First-principles data

With PBE+SOC, we obtain for CaCu2Si2 (calcium copper silicide) (No. 139) a near-Fermi-level density of states (DOS, window half-width ≈ 0.2 eV) of 0.305 states/eV per atom.

With DFT-PBE, we obtain for KSnS2 (potassium tin sulfide) (No. 166) (+3% strain applied along the [0001] axis) a near-Fermi-level density of states (DOS, window half-width ≈ 0.2 eV) of 0.716 states/eV per atom, a Fermi-surface average of v_F of 2.514 10⁵ m/s, a strain energy of 3.689 meV atom⁻¹ and an applied uniaxial stress (σ > 0 for tension) of 1.526 GPa.

Calculations on hexagonal WC (No. 187) (pressurized to 8 GPa) with DFT-PBEsol yield a near-Fermi-level density of states (DOS, window half-width ≈ 0.2 eV) of 0.144 states/eV per atom, an isotropically averaged Drude plasma energy of 3.432 eV, an in-plane Drude plasma frequency of 3.447 eV, a Drude plasma energy ħω_p along the c axis of 3.402 eV, a ρ × λ (directional average) of 23.92 10⁻¹⁶ Ω m² and an in-plane ρ_0 × λ (⊥ c) of 22.94 10⁻¹⁶ Ω m².

With DFT-PBEsol, we obtain for Sr2PbTiO6 (strontium lead titanium oxide) (No. 225) a cell volume per atom of 13.3 Å^3/atom.